DFT results

KTaTe2 [No. 187] by r2SCAN meta-GGA => effective mass of electrons 0.76 m₀
PbBi2S4 [Imma] by r²SCAN+rVV10 => effective mass of electrons 0.15 m₀
Tl2Pb2O3 [I213] by r2SCAN meta-GGA => effective mass of electrons 1.13 m₀
BiS2 [No. 12] by r²SCAN+D4 => effective mass of electrons 0.55 m₀
CuHfLiS3 [No. 36] by r2SCAN meta-GGA => effective mass of electrons 0.76 m₀
Ag2CO3 [No. 11] by r2SCAN meta-GGA => effective mass of electrons 0.72 m₀
MgS3Th [No. 63] by r2SCAN meta-GGA => effective mass of electrons 1.08 m₀
CuMg2IBr4 [P21/m] by r²SCAN+rVV10 => effective mass of electrons 0.35 m₀
GaLiO2 [No. 141] by r2SCAN meta-GGA => effective mass of electrons 0.37 m₀
LiTlSe [P4/nmm] by r²SCAN+rVV10 => effective mass of electrons 0.26 m₀
Bi2MnTe4 [No. 166] by r²SCAN+rVV10 => effective mass of electrons 0.40 m₀
Li2N2Th [No. 164] by r2SCAN meta-GGA => effective mass of electrons 0.98 m₀
BiNaO2 [No. 15] by r²SCAN+rVV10 => effective mass of electrons 0.39 m₀
Pb2OClF [Cmme] by r2SCAN meta-GGA => effective mass of electrons 0.39 m₀